The point defect Ce<sub>C</sub> in Si<sub>2</sub>CN<sub>4</sub> (Aea2, no. 41) was studied in r2SCAN meta-GGA (remark: this charge state isn't settled), where its nearest-neighbour Ce–N distance, charge state 0 equals 1.94 angstrom, its off-center displacement of Ce (charge state 0) equals 1.60 angstrom, its nearest-neighbour Ce–N distance, charge state -1 equals 2.01 angstrom, its off-center displacement of Ce (charge state -1) equals 1.83 angstrom, its nearest-neighbour Ce–N distance, charge state -2 equals 2.09 angstrom and its off-center displacement of Ce (charge state -2) equals 1.87 angstrom.
The point defect Ce<sub>Y</sub> in YAl<sub>3</sub>N<sub>4</sub> (Cm, no. 8) (ordered alloy) was studied in r2SCAN meta-GGA, where its nearest-neighbour Ce–N distance, charge state 0 equals 2.17 angstrom and its off-center displacement of Ce (charge state 0) equals 0.03 angstrom.